DFT results

1. CoRhIr intermetallic (P3m1), 193Ir Mössbauer effect: DFT-r2SCAN quadrupolar splitting for Ir 1.01 mm/s, Vzz(Ir) 6.57 ×10²¹ V/m², asymmetry parameter of the electric field gradient at Ir 0.00
2. Ba₈IrPdPt₂ intermetallic (Cmmm), 193Ir Mössbauer effect: DFT-r2SCAN quadrupolar splitting for Ir -0.70 mm/s, Vzz(Ir) -4.18 ×10²¹ V/m², asymmetry parameter of the electric field gradient at Ir 0.74
3. calcium gold chloride CaAu₂Cl₈ (C2/c), 197Au Mössbauer effect: r2SCAN+rVV10 quadrupolar splitting for Au 0.30 mm/s, Vzz(Au) 2.61 ×10²¹ V/m², asymmetry parameter of the electric field gradient at Au 0.70
4. Y2AuSi3 (Fmmm), 197Au Mössbauer spectrum: DFT-r2SCAN quadrupolar splitting for Au 0.53 mm/s, Vzz(Au) 5.02 ×10²¹ V/m², asymmetry parameter of the electric field gradient at Au 0.13
5. Ni₆RhIr intermetallic (P-6m2), 193Ir Mössbauer effect: DFT-r2SCAN quadrupolar splitting for Ir 0.19 mm/s, Vzz(Ir) 1.23 ×10²¹ V/m², asymmetry parameter of the electric field gradient at Ir 0.00
6. BaAuBi₂ intermetallic (Cmcm), 197Au Mössbauer effect: r2SCAN+rVV10 quadrupolar splitting for Au 0.98 mm/s, Vzz(Au) 9.05 ×10²¹ V/m², asymmetry parameter of the electric field gradient at Au 0.34
7. Ti₂Ir₂Au intermetallic (P4/mbm), 197Au Mössbauer effect: DFT-r2SCAN quadrupolar splitting for Au 1.87 mm/s, Vzz(Au) 17.6 ×10²¹ V/m², asymmetry parameter of the electric field gradient at Au 0.00
8. Ca₈Au₂Bi intermetallic (C2/m), 197Au Mössbauer effect: DFT-r2SCAN quadrupolar splitting for Au 1.15 mm/s, Vzz(Au) 10.2 ×10²¹ V/m², asymmetry parameter of the electric field gradient at Au 0.62